Simulation summary

HfZr4Se5Te5 [P3m1, No. 156], uniaxial strain ∥ [1-100]: +3% by r2SCAN+rVV10 => volume 28.8 Å³ per atom
V6GeSi [Pm-3], at 6 GPa by r2SCAN (remark: doubtful: two programs disagree under PBEsol) => refractive index at 589 nm 3.931, extinction coefficient at 589 nm 3.907, extinction coefficient at 193 nm 2.183
palladium cobalt silicide (PdCo2Si4) [R-3m, No. 166] by mBEEF (remark: doubtful: it includes the strain energy of another functional's geometry) => energy of formation -0.36 eV per atom
SiH4 (silane) [I-43m, No. 217] by PET-OMat-S+D3(BJ) (machine-learned potential) => shear modulus (Hill average) 3.12 GPa, Young's modulus (Hill average) 8.30 GPa, elastic constant C11 8.50 GPa, elastic constant C12 7.80 GPa, elastic constant C44 8.80 GPa, Poisson's ratio (Hill average) 0.328
Ti2N2Se [P-3m1] by TM => volume 12.8 Å³ per atom
SrSnF6 [R-3m] by PBEsol => density 4.834 g/cm³, mean distance to the nearest neighbour 2.062 Å, lattice constant a 7.266 Å, lattice constant c 7.220 Å, mean distance from the Sn site to its 6 nearest neighbours 1.976 Å
MnPtPd2 intermetallic [P4/mmm, No. 123] by PBEsol => energy of formation -0.24 eV per atom
Co2Pt3Ni3 [Cm] by PBEsol+DMFT => largest lasting moment of a d shell in the paramagnet 1.415 μB, largest instantaneous moment of a d shell 1.840 μB, mass enhancement of the quasiparticles 2.774